Computed values

With PBEsol, we obtain for Zr$_2$CN [P4/mmm] (1 + 1 superlattice) a density of states N(E) averaged over approximately E$_F$ ± 0.4 eV of 0.253 states/eV per atom, a polarization-averaged intraband plasma energy of 6.093 eV, a free-carrier plasma energy in the ab plane of 5.946 eV, a c-axis Drude plasma frequency of 6.376 eV, a directionally averaged resistivity–mean free path product of 11.30 10⁻¹⁶ Ω m² and a basal-plane ρλ of 11.72 10⁻¹⁶ Ω m².